DFT results

The etch step (*Si)3Si(CH3) + HF(g) → (*Si)2SiF(CH3) + *SiH (HF breaking the Si-Si back bond) on Si(111), with one CH3 on each top Si atom (1.15 nm² cell) was studied in RPBE//r²SCAN+rVV10 (remark: not checked against measurements), where its energy change on adsorption of the intact reactant (negative if bound) equals -0.01 eV and its energy of reaction (infinitely separated reactants to product) equals 0.78 eV. The reaction O-WF5* + H2O2 → O-WF4(OOH)* + HF (co-reactant's ligand exchange; following O-H* + WF6 → O-WF5* + HF; the grafted W is bonded to one O of the surface) on α-cristobalite SiO2(101) with 4.9 single silanols per nm² (1.63 nm² cell) was studied in rev-vdW-DF2//r²SCAN+rVV10 (remark: not checked against measurements), where its energy of adsorption before reaction, with negative values for bound states equals -0.71 eV, its reaction energy from separated reactants to separated products equals 0.27 eV, its overall reaction energy at the best site found, separated reactants to separated products equals -0.11 eV, its energy of reaction from isolated reactants to adsorbed products, before any product desorbs equals 0.18 eV and its energy needed to release the adsorbed product into the gas phase equals 0.09 eV.